Calculated properties

Mg1 S3 Sn2 (I4/mmm, #139) by DFT-LDA (remark: doubtful: the gap is so narrow that the bands may be inverted) => conduction-band effective mass 0.26 m0
Ga1 La1 Si1 (C2/m, #12) by r2SCAN+D4+SOC => electronic DOS in a window of about ±0.2 eV centered on the Fermi energy 0.397 states/eV per atom
Be1 Cu2 Sn1 Te4 (I-42m, #121) by GGA-PBEsol => enthalpy of formation -0.14 eV atom⁻¹
Cd1 S2 Sn1 (P-3m1, #164) by GGA-PBEsol => average volume per atom 22.1 Å^3/atom